First-principles data

With r2SCAN, we obtain for interstitial B at the Σ5 (310)[001] symmetric tilt grain boundary in fcc Cu (one B atom per 0.20 nm² of boundary, pulled along its normal at 0 K with the lateral lattice held, 40-site bicrystal 3.6 Å across at its narrowest with boundaries 12 Å apart) (remark: not checked against measurements; too small to tell from the scatter between runs) a relative change in ideal tensile strength σ_max from the clean-boundary value of 8.2 %.